How well do first-principles methods describe AgSbSe2 (R-3m)?

Density. Measurements give 6.6 g/cm³ (rhombohedral). Calculations give 7.059 g/cm³ with GGA-PBEsol, 6.74 g/cm³ with HSE, 6.87 g/cm³ with r2SCAN+rVV10, 6.75 g/cm³ with r²SCAN, 7.01 g/cm³ with HSEsol and 6.85 g/cm³ with r2SCAN+D4.